crystal & case & theory & remark & reaction energy (final less initial state) [eV] \\
\hline
silicon dangling bond with two Si neighbors and one O neighbor, near the interface between Si(001) and Al$_{2}$O$_{3}$ & 0.6 Å into the Si from interface 2, the lower (001) face of Si against Al2O3, total charge 0, reaction: Si• + HCl → Si-Cl + H & HISS & one path at one site in one model; the released atom ends up bonded, not free; an end point may not be fully relaxed; not checked against measurements & -1.33 \\
regular Al-Sn bond near the interface of an amorphous Al$_{2}$O$_{3}$ film on SnO(001) & 0.7 Å into the SnO from interface 1, total charge 0, reaction: Al-Sn + HF → Al-F + H-Sn & r²SCAN+rVV10 & one path at one site in one model; may include a change elsewhere in the stack; the end differs between HSE06 and r2SCAN; not checked against measurements & 0.03 \\
oxygen vacancy (V_O) close to the interface between amorphous HfO$_{2}$ and amorphous SiO$_{2}$ (model 2) & 0.3 Å into the amorphous HfO2 from interface 1, total charge 0, reaction: the O vacancy + H2 → 2 H on its cations & r2SCAN & one path at one site in one model; the H2 is bound to the site; may include a change elsewhere in the stack; the start was held apart, and is no minimum; not checked against measurements & -1.30 \\
Ga dangling bond back-bonded to three N atoms near the interface of SiO$_{2}$ on the polar faces of GaN & 0.7 Å into the GaN from interface 1, the Ga face, (0001), of GaN against SiO2, total charge 0, reaction: Ga• + H2S → Ga-SH + H & HISS & one path at one site in one model; the dangling bond's spin starts on another atom; the released atom ends up bonded, not free; not checked against measurements & 0.65 \\